First-principles data

Within r2SCAN+rVV10 shifted to the HSE06 gap, Cs₃HoY₂S₆ (C2/m) (remark: 4f levels left out) is found to have a threshold energy for direct absorption of 1 per micrometer of 3.64 eV, a computed optical absorption onset relative to E_g of 0.60 eV, a threshold energy for direct absorption of 10 per micrometer of 3.80 eV, a direct absorption coefficient at 589 nm of 0.00 per μm and an ideal PCE at 0.5 μm absorber thickness (direct transitions only) of 0.6 %.
Within r2SCAN shifted to the HSE06 gap, RaSiH₆ (R3̄m) is found to have a threshold energy for direct absorption of 1 per micrometer of 3.95 eV, a computed optical absorption onset relative to E_g of 1.19 eV, a threshold energy for direct absorption of 10 per micrometer of 4.77 eV, a direct absorption coefficient at 589 nm of 0.00 per μm and an ideal PCE at 0.5 μm absorber thickness (direct transitions only) of 0.1 %.
Within r2SCAN+U shifted to the HSE06 gap, LiCoBO₃ (P1̄) is found to have a threshold energy for direct absorption of 1 per micrometer of 5.06 eV, a computed optical absorption onset relative to E_g of 0.09 eV, a threshold energy for direct absorption of 10 per micrometer of 5.77 eV, a direct absorption coefficient at 589 nm of 0.00 per μm and an ideal PCE at 0.5 μm absorber thickness (direct transitions only) of 0.0 %.
Within r2SCAN+rVV10 shifted to the HSE06 gap, C₁₅H₁₇N₃O₃ (P1̄) is found to have a threshold energy for direct absorption of 1 per micrometer of 4.70 eV, a computed optical absorption onset relative to E_g of 0.02 eV, a threshold energy for direct absorption of 10 per micrometer of 4.78 eV, a direct absorption coefficient at 589 nm of 0.00 per μm and an ideal PCE at 0.5 μm absorber thickness (direct transitions only) of 0.0 %.
H₂S (I4₁/acd) was studied in r2SCAN+rVV10 shifted to the HSE06 gap, where its threshold energy for direct absorption of 1 per micrometer equals 5.24 eV, its computed optical absorption onset relative to E_g equals 0.80 eV, its threshold energy for direct absorption of 10 per micrometer equals 5.79 eV, its direct absorption coefficient at 589 nm equals 0.00 per μm and its ideal PCE at 0.5 μm absorber thickness (direct transitions only) equals 0.0 %.
Within r2SCAN+rVV10 shifted to the HSE06 gap, KTlCl₄ (I4₁/a) is found to have a threshold energy for direct absorption of 1 per micrometer of 3.67 eV, a computed optical absorption onset relative to E_g of 0.02 eV, a threshold energy for direct absorption of 10 per micrometer of 4.06 eV, a direct absorption coefficient at 589 nm of 0.00 per μm and an ideal PCE at 0.5 μm absorber thickness (direct transitions only) of 0.6 %.
Within r2SCAN shifted to the HSE06 gap, FrRa₂Nb₃O₁₀ (P4/mmm) is found to have a threshold energy for direct absorption of 1 per micrometer of 3.75 eV, a computed optical absorption onset relative to E_g of 0.88 eV, a threshold energy for direct absorption of 10 per micrometer of 4.15 eV, a direct absorption coefficient at 589 nm of 0.00 per μm and an ideal PCE at 0.5 μm absorber thickness (direct transitions only) of 0.6 %.
Ca2CoTeO6 (P21/c) was studied in r2SCAN+U shifted to the HSE06 gap, where its threshold energy for direct absorption of 1 per micrometer equals 4.31 eV, its computed optical absorption onset relative to E_g equals 0.70 eV, its threshold energy for direct absorption of 10 per micrometer equals 4.91 eV, its direct absorption coefficient at 589 nm equals 0.00 per μm and its ideal PCE at 0.5 μm absorber thickness (direct transitions only) equals 0.0 %.